Relaxed structures from a DFT study of Ga on As's site at the Ga core of the perfect 60° dislocation in GaAs (F-43m)

They can include metastable forms and reference structures, such as a clean host or a free molecule. Learned potentials proposed many of the starting structures, and made any amorphous part.

The defect in the dipole's cell (As287Ga289), relaxed in r2SCAN:
576
Lattice="18.9511 -19.7375 -0.8986 22.6495 19.7375 0.508 0 0 16.0337" pbc="T T T"
As 23.065 -3.665 -0.004
Ga 18.346 -2.878 -0.008
Ga 25.387 -2.825 -0.022
Ga 23.21 -6.137 0.129
As 16.11 -3.755 0.083
As 20.642 -16.856 0.212
Ga 23.024 -16.021 0.206
As 23.192 -13.551 0.234
Ga 25.557 -12.757 0.247
As 25.616 -10.261 0.225
Ga 20.94 -9.435 0.217
As 20.899 -6.97 0.155
As 27.979 -6.894 0.194
Ga 16.274 -6.196 0.221
As 30.398 -3.436 0.215
Ga 16.117 -16.033 0.272
As 16.275 -13.579 0.327
Ga 18.581 -12.733 0.265
As 18.633 -10.276 0.264
Ga 27.962 -9.421 0.261
Ga 30.329 -5.989 0.28
Ga 14.067 -9.487 0.387
As 14.017 -7.064 0.389
Ga 11.651 -3.022 0.414
As 11.143 -0.648 0.383
As 11.782 -10.3 0.512
Ga 32.907 -2.769 0.52
Ga 9.481 -6.374 0.62
As 7.168 -7.053 0.725
As 9.477 -3.991 0.744
As 40.423 -0.432 0.667
Ga 35.947 0.432 0.714
As 33.56 -0.352 0.785
As 36.455 2.862 0.846
Ga 5.175 -2.857 0.877
Ga 1.197 0.445 1.05
Ga 32.106 3.95 1.002
Ga 34.432 7.029 0.965
As 5.71 -0.44 1.074
Ga 8.137 0.329 1.067
As 8.821 2.743 1.137
As 29.867 3.057 1.096
As 32.115 6.341 1.059
As 11.315 6.002 1.245
Ga 27.559 7.074 1.238
Ga 29.818 10.277 1.163
Ga 11.356 3.45 1.26
Ga 13.652 6.921 1.322
As 13.661 9.442 1.274
As 27.526 9.495 1.257
Ga 16.005 10.269 1.348
Ga 25.335 13.592 1.343
Ga 25.411 3.807 1.439
As 18.403 6.153 1.403
As 25.296 6.236 1.367
Ga 20.707 6.987 1.4
As 20.669 9.447 1.376
Ga 22.97 10.292 1.353
As 23.029 12.746 1.383
As 16.071 12.756 1.357
Ga 18.429 13.556 1.4
As 25.507 16.043 1.423
As 14.451 -0.547 1.539
As 16.251 2.833 1.454
As 23.202 2.872 1.493
Ga 18.552 3.687 1.481
As 18.627 16.021 1.463
Ga 20.999 16.868 1.47
As 21.416 -0.426 1.717
Ga 16.68 0.384 1.658
Ga 23.689 0.441 1.675
As 28.277 -0.356 1.843
As 19.542 -3.705 2.014
As 26.63 -3.646 2.047
Ga 21.822 -2.868 1.97
Ga 14.939 -2.931 2.068
Ga 28.979 -2.771 2.134
Ga 30.296 0.866 2.149
Ga 19.534 -16.018 2.225
Ga 22.041 -12.727 2.239
As 22.099 -10.26 2.224
Ga 24.43 -9.442 2.219
As 17.435 -7.008 2.223
As 24.403 -6.965 2.152
Ga 19.715 -6.161 2.151
Ga 26.732 -6.126 2.176
As 17.196 -16.879 2.263
As 19.71 -13.559 2.262
Ga 15.183 -12.727 2.347
As 29.121 -10.312 2.286
Ga 17.491 -9.454 2.273
As 31.49 -6.895 2.314
As 15.205 -10.293 2.374
Ga 12.876 -6.269 2.41
As 12.757 -3.856 2.397
Ga 10.64 -9.528 2.539
Ga 33.867 -6.135 2.464
As 34.04 -3.653 2.528
As 10.618 -7.129 2.597
Ga 36.468 -2.869 2.582
As 36.99 -0.439 2.711
Ga 39.364 0.423 2.69
Ga 6.08 -6.209 2.755
Ga 8.466 -3.098 2.791
Ga 32.622 0.731 2.801
As 6.163 -3.778 2.856
Ga 35.458 3.792 2.866
As 35.54 6.212 2.946
As 2.27 -0.412 3.049
As 33.162 3.094 2.979
As 9.05 -0.73 3.094
Ga 4.65 0.437 3.077
As 5.202 2.866 3.107
Ga 7.651 3.622 3.135
Ga 30.994 7.107 3.089
As 30.964 9.509 3.146
Ga 28.729 3.871 3.165
As 7.759 6.116 3.158
As 28.72 6.286 3.214
Ga 10.139 6.894 3.228
As 12.666 2.702 3.302
As 14.877 6.119 3.35
Ga 12.494 10.314 3.259
Ga 26.396 10.308 3.278
As 26.431 12.743 3.329
Ga 13.147 0.231 3.42
As 26.565 2.907 3.424
Ga 14.986 3.633 3.415
As 21.878 6.165 3.408
Ga 17.204 6.965 3.393
Ga 24.147 7.036 3.374
As 17.181 9.442 3.361
As 24.108 9.478 3.354
Ga 19.509 10.266 3.381
As 19.576 12.731 3.401
Ga 21.903 13.572 3.397
Ga 24.437 16.892 3.443
As 19.762 2.859 3.51
Ga 22.031 3.708 3.485
As 22.101 16.029 3.464
As 17.919 -0.445 3.701
Ga 20.184 0.414 3.685
As 24.82 -0.436 3.761
Ga 27.035 0.494 3.772
As 23.028 -3.705 4.01
Ga 18.349 -2.878 3.996
Ga 25.336 -2.87 4.006
Ga 23.19 -6.168 4.142
As 16.112 -3.753 4.088
As 20.641 -16.856 4.222
Ga 23.022 -16.022 4.216
As 23.188 -13.555 4.243
As 25.61 -10.27 4.234
Ga 20.932 -9.449 4.227
As 20.883 -6.988 4.166
As 27.966 -6.918 4.208
Ga 16.277 -6.194 4.228
As 30.351 -3.441 4.21
Ga 16.116 -16.034 4.281
As 16.274 -13.581 4.337
Ga 25.554 -12.762 4.257
Ga 18.579 -12.739 4.274
As 18.627 -10.283 4.273
Ga 27.957 -9.437 4.274
Ga 30.311 -5.998 4.284
Ga 14.072 -9.481 4.394
As 14.02 -7.059 4.396
Ga 11.65 -3.022 4.422
As 11.142 -0.647 4.391
As 11.787 -10.292 4.521
Ga 32.887 -2.746 4.513
Ga 9.479 -6.374 4.63
As 7.166 -7.055 4.734
As 40.434 -0.434 4.684
Ga 35.92 0.441 4.719
As 9.476 -3.991 4.753
As 33.511 -0.323 4.774
Ga 5.175 -2.858 4.886
As 36.451 2.867 4.853
Ga 32.129 3.965 5.021
Ga 34.443 7.04 4.973
As 5.708 -0.44 5.084
Ga 8.135 0.327 5.076
Ga 1.202 0.445 5.062
As 8.82 2.742 5.145
As 29.897 3.095 5.147
As 32.128 6.353 5.071
Ga 27.56 7.063 5.241
Ga 29.816 10.275 5.174
Ga 11.355 3.449 5.268
As 11.313 6.002 5.253
Ga 13.651 6.918 5.331
As 13.661 9.439 5.283
As 27.526 9.485 5.261
Ga 25.433 3.75 5.426
As 18.402 6.151 5.41
As 25.306 6.195 5.36
Ga 20.705 6.986 5.407
As 20.669 9.448 5.384
Ga 16.005 10.264 5.358
Ga 22.969 10.298 5.364
As 16.074 12.75 5.37
As 23.029 12.751 5.393
Ga 18.431 13.554 5.411
Ga 25.338 13.589 5.352
As 25.508 16.041 5.432
As 14.452 -0.548 5.543
As 16.249 2.83 5.46
As 23.2 2.861 5.501
Ga 18.548 3.685 5.489
As 18.634 16.017 5.478
Ga 21.004 16.867 5.482
As 21.359 -0.442 5.743
Ga 16.682 0.383 5.658
Ga 23.611 0.42 5.719
As 28.272 -0.359 5.808
As 19.527 -3.717 6.025
Ga 21.802 -2.882 5.983
As 26.61 -3.656 6.062
Ga 14.94 -2.932 6.076
Ga 28.956 -2.775 6.136
Ga 30.267 0.898 6.098
Ga 19.53 -16.021 6.234
Ga 22.038 -12.732 6.249
As 22.095 -10.267 6.235
Ga 24.426 -9.451 6.229
As 17.427 -7.014 6.233
As 24.395 -6.975 6.164
Ga 19.705 -6.172 6.163
Ga 26.723 -6.136 6.188
As 17.191 -16.881 6.274
As 19.707 -13.563 6.272
As 29.12 -10.319 6.298
Ga 17.486 -9.46 6.283
As 31.483 -6.892 6.319
Ga 15.178 -12.731 6.357
As 15.201 -10.297 6.384
Ga 12.877 -6.268 6.419
As 12.757 -3.856 6.405
Ga 10.641 -9.525 6.549
Ga 33.861 -6.129 6.466
As 34.024 -3.645 6.522
As 10.619 -7.127 6.606
Ga 36.458 -2.866 6.586
As 36.975 -0.435 6.712
Ga 39.353 0.423 6.695
Ga 6.08 -6.213 6.765
Ga 8.467 -3.1 6.8
Ga 32.57 0.725 6.817
As 6.164 -3.78 6.865
Ga 35.453 3.786 6.879
As 33.16 3.083 6.996
As 35.536 6.208 6.956
As 9.052 -0.731 7.102
As 2.268 -0.411 7.063
Ga 4.648 0.437 7.088
As 5.201 2.865 7.117
Ga 7.651 3.62 7.144
Ga 30.993 7.11 7.101
Ga 28.747 3.898 7.179
As 7.758 6.113 7.167
As 28.714 6.305 7.231
Ga 10.139 6.889 7.238
As 30.966 9.511 7.156
As 12.666 2.701 7.311
Ga 12.491 10.314 7.266
Ga 26.399 10.295 7.287
As 26.432 12.734 7.338
Ga 13.153 0.23 7.428
As 26.582 2.915 7.43
Ga 14.986 3.63 7.424
As 14.878 6.115 7.357
As 21.876 6.164 7.412
Ga 17.205 6.962 7.402
Ga 24.151 7.022 7.363
As 17.183 9.439 7.37
As 24.11 9.467 7.354
Ga 19.509 10.264 7.389
As 19.578 12.73 7.411
Ga 21.904 13.573 7.408
As 19.755 2.857 7.516
Ga 22.025 3.708 7.486
As 22.103 16.029 7.476
Ga 24.438 16.893 7.452
As 17.892 -0.451 7.715
Ga 20.146 0.41 7.702
Ga 27.032 0.496 7.745
As 24.811 -0.433 7.763
As 23.019 -3.708 8.02
Ga 18.342 -2.883 8.008
Ga 25.324 -2.868 8.02
As 16.106 -3.758 8.099
As 20.637 -16.858 8.231
Ga 23.02 -16.024 8.225
As 25.609 -10.273 8.244
Ga 20.928 -9.453 8.237
As 20.878 -6.992 8.176
As 27.963 -6.92 8.217
Ga 16.273 -6.198 8.238
Ga 23.185 -6.171 8.153
As 30.342 -3.436 8.21
Ga 16.109 -16.038 8.293
As 16.269 -13.584 8.348
As 23.187 -13.557 8.252
Ga 25.553 -12.765 8.266
Ga 18.575 -12.742 8.285
As 18.623 -10.286 8.284
Ga 27.956 -9.439 8.283
Ga 30.306 -5.995 8.291
Ga 14.069 -9.486 8.404
As 14.016 -7.063 8.406
Ga 11.651 -3.024 8.431
As 11.145 -0.649 8.398
As 11.785 -10.296 8.53
Ga 32.883 -2.749 8.517
Ga 9.48 -6.377 8.639
As 7.167 -7.058 8.745
As 40.412 -0.43 8.698
Ga 35.907 0.437 8.724
As 9.477 -3.993 8.762
As 33.504 -0.332 8.771
Ga 5.176 -2.857 8.894
As 36.445 2.862 8.866
Ga 32.117 3.958 9.033
Ga 34.437 7.035 8.981
As 5.712 -0.44 9.092
Ga 8.138 0.328 9.084
Ga 1.189 0.444 9.074
As 32.124 6.348 9.083
As 8.82 2.743 9.154
As 29.878 3.113 9.178
Ga 29.816 10.271 9.185
Ga 11.357 3.448 9.278
As 11.314 6 9.263
Ga 13.652 6.916 9.338
Ga 27.56 7.055 9.262
As 13.663 9.435 9.286
As 27.526 9.481 9.278
Ga 25.418 3.77 9.413
As 18.403 6.15 9.419
As 25.298 6.207 9.361
Ga 20.707 6.984 9.414
As 20.67 9.445 9.391
Ga 16.005 10.267 9.364
Ga 22.972 10.29 9.366
As 23.031 12.744 9.399
As 16.072 12.756 9.373
Ga 18.43 13.558 9.417
Ga 25.337 13.589 9.356
As 25.509 16.041 9.438
As 16.249 2.83 9.472
As 23.192 2.867 9.499
Ga 18.549 3.684 9.499
As 18.628 16.022 9.483
Ga 20.998 16.869 9.489
As 14.449 -0.549 9.559
As 21.344 -0.442 9.744
Ga 16.678 0.382 9.678
Ga 23.591 0.426 9.71
As 28.228 -0.351 9.8
As 19.526 -3.718 10.036
Ga 21.801 -2.878 9.996
As 26.607 -3.652 10.07
Ga 14.938 -2.935 10.087
Ga 28.949 -2.759 10.135
Ga 30.228 0.893 10.076
Ga 19.527 -16.022 10.244
As 22.095 -10.266 10.244
Ga 24.426 -9.448 10.237
As 17.425 -7.018 10.243
As 24.395 -6.973 10.173
Ga 19.704 -6.172 10.174
Ga 26.722 -6.13 10.194
As 17.186 -16.884 10.284
As 19.705 -13.564 10.282
Ga 22.037 -12.732 10.257
As 29.121 -10.316 10.307
Ga 17.483 -9.463 10.294
As 31.492 -6.904 10.315
Ga 15.171 -12.737 10.367
As 15.196 -10.303 10.393
Ga 12.874 -6.272 10.429
As 12.756 -3.859 10.415
Ga 33.864 -6.127 10.472
As 34.027 -3.641 10.528
Ga 10.638 -9.532 10.559
As 10.618 -7.133 10.617
Ga 36.452 -2.865 10.592
As 36.931 -0.429 10.738
Ga 39.326 0.422 10.714
Ga 6.079 -6.209 10.771
Ga 8.467 -3.098 10.808
Ga 32.521 0.706 10.796
As 6.164 -3.777 10.873
Ga 35.435 3.777 10.891
As 33.143 3.054 11.002
As 35.527 6.197 10.964
As 9.053 -0.73 11.111
As 2.272 -0.414 11.066
Ga 4.651 0.437 11.094
As 5.202 2.866 11.125
Ga 30.989 7.099 11.114
Ga 7.652 3.621 11.153
Ga 28.743 3.873 11.229
As 7.759 6.114 11.177
Ga 10.139 6.891 11.247
As 30.965 9.502 11.168
As 12.667 2.702 11.32
As 28.714 6.288 11.258
Ga 12.495 10.309 11.268
Ga 26.394 10.31 11.291
As 26.43 12.744 11.344
Ga 13.149 0.231 11.44
As 26.548 2.947 11.415
Ga 14.987 3.632 11.434
As 14.878 6.119 11.367
As 21.877 6.165 11.423
Ga 17.205 6.964 11.41
Ga 24.151 7.024 11.373
As 17.182 9.441 11.377
As 24.109 9.469 11.363
Ga 19.51 10.265 11.396
As 19.577 12.73 11.417
Ga 21.904 13.569 11.412
As 19.76 2.857 11.528
Ga 22.03 3.708 11.493
As 22.101 16.026 11.48
Ga 24.437 16.89 11.459
As 17.906 -0.449 11.732
As 24.79 -0.415 11.736
Ga 20.167 0.411 11.722
Ga 26.996 0.553 11.762
As 23.032 -3.695 12.03
Ga 18.342 -2.884 12.019
Ga 25.337 -2.837 12.029
As 16.106 -3.762 12.109
As 20.641 -16.857 12.238
Ga 23.023 -16.022 12.233
Ga 20.932 -9.446 12.246
As 20.886 -6.985 12.185
As 27.973 -6.908 12.221
Ga 16.268 -6.205 12.247
Ga 23.194 -6.156 12.162
As 30.378 -3.481 12.186
Ga 16.107 -16.04 12.301
As 23.19 -13.553 12.261
Ga 25.554 -12.759 12.275
Ga 18.575 -12.74 12.293
As 18.626 -10.284 12.292
As 25.612 -10.266 12.252
Ga 27.957 -9.43 12.292
Ga 30.323 -6.012 12.286
As 16.268 -13.586 12.356
Ga 14.054 -9.505 12.412
As 14.01 -7.077 12.415
Ga 11.651 -3.022 12.44
As 11.143 -0.648 12.41
As 11.766 -10.331 12.538
Ga 32.863 -2.762 12.518
Ga 9.48 -6.373 12.647
As 40.426 -0.436 12.694
As 7.167 -7.051 12.751
As 9.477 -3.99 12.77
As 33.385 -0.32 12.805
Ga 35.84 0.439 12.756
Ga 5.175 -2.857 12.902
As 36.437 2.855 12.874
Ga 32.022 3.844 13.031
Ga 34.401 6.989 12.989
As 5.711 -0.44 13.1
Ga 8.137 0.328 13.092
Ga 1.198 0.444 13.075
As 32.083 6.262 13.087
As 8.821 2.743 13.162
As 29.811 2.826 13.191
Ga 29.816 10.28 13.189
Ga 11.357 3.449 13.286
As 11.315 6.002 13.271
Ga 13.652 6.921 13.348
Ga 27.552 7.091 13.257
As 13.661 9.441 13.297
As 27.521 9.507 13.281
Ga 25.419 3.775 13.424
As 18.403 6.152 13.428
As 25.3 6.215 13.375
Ga 20.707 6.986 13.423
As 20.669 9.447 13.4
Ga 16.005 10.268 13.372
Ga 22.971 10.291 13.376
As 23.03 12.746 13.407
As 16.072 12.756 13.38
Ga 18.43 13.556 13.424
Ga 25.336 13.59 13.367
As 25.508 16.042 13.447
As 16.252 2.832 13.481
As 23.198 2.869 13.514
Ga 18.552 3.686 13.508
As 18.628 16.019 13.487
Ga 20.999 16.864 13.495
As 14.451 -0.547 13.566
Ga 28.278 -0.331 13.662
Ga 16.68 0.384 13.686
Ga 23.65 0.434 13.727
As 21.387 -0.43 13.771
As 19.535 -3.711 14.045
Ga 21.812 -2.869 14.003
As 26.713 -3.53 14.058
Ga 14.94 -2.932 14.095
Ga 29.177 -2.611 14.146
Ga 19.535 -16.016 14.25
Ga 24.445 -9.419 14.246
As 24.432 -6.928 14.178
Ga 19.708 -6.165 14.18
Ga 26.768 -6.054 14.193
As 17.195 -16.881 14.288
As 19.714 -13.556 14.288
Ga 22.046 -12.719 14.265
As 29.123 -10.313 14.314
As 22.11 -10.247 14.251
Ga 17.482 -9.461 14.3
As 17.428 -7.014 14.251
As 31.49 -6.89 14.333
Ga 15.168 -12.739 14.373
As 15.196 -10.303 14.401
Ga 12.877 -6.269 14.436
As 12.757 -3.857 14.423
Ga 33.865 -6.125 14.481
As 34.024 -3.641 14.532
Ga 10.643 -9.526 14.562
As 10.62 -7.128 14.622
Ga 36.456 -2.869 14.598
As 36.966 -0.436 14.715
Ga 39.349 0.423 14.703
Ga 6.079 -6.208 14.78
Ga 8.466 -3.097 14.817
As 6.163 -3.777 14.881
Ga 32.541 0.691 14.908
Ga 35.439 3.767 14.897
Ga 30.014 0.99 15.035
As 33.133 3.057 15.008
As 35.522 6.192 14.974
As 9.052 -0.73 15.119
As 2.271 -0.413 15.074
Ga 4.65 0.437 15.102
As 5.203 2.866 15.132
Ga 28.734 3.944 15.106
Ga 31.002 7.115 15.104
Ga 7.652 3.622 15.161
As 7.761 6.116 15.184
As 28.721 6.337 15.239
As 30.97 9.515 15.168
As 12.667 2.703 15.328
Ga 10.14 6.893 15.255
Ga 12.495 10.319 15.282
Ga 26.394 10.31 15.305
Ga 13.149 0.231 15.447
Ga 14.987 3.633 15.442
As 14.878 6.12 15.375
As 21.877 6.167 15.433
Ga 17.205 6.965 15.419
Ga 24.149 7.027 15.385
As 17.181 9.442 15.385
As 24.109 9.472 15.374
Ga 19.509 10.265 15.405
As 19.576 12.73 15.426
As 26.429 12.745 15.356
Ga 21.903 13.57 15.422
As 19.764 2.86 15.537
As 26.552 3.026 15.474
Ga 22.034 3.712 15.504
As 22.101 16.027 15.489
Ga 24.436 16.891 15.467
As 17.909 -0.445 15.737
As 24.979 -0.374 15.737
Ga 20.169 0.414 15.726
Ga 27.218 0.681 15.781
